{"formula": "TiRhGe", "sg": "P63/mmc", "case": "(11-20) surface, 8.6 Å film", "xc": "r²SCAN+D3(BJ)", "calculated band gap [eV]": 0.00}
{"formula": "heterogenite (HCoO2)", "sg": "R-3m, no. 166", "case": "(10-10) facet, 4.1 Å film", "xc": "PET-MAD-S 1.6 (machine-learned potential)", "surface energy [J/m2]": 2.35}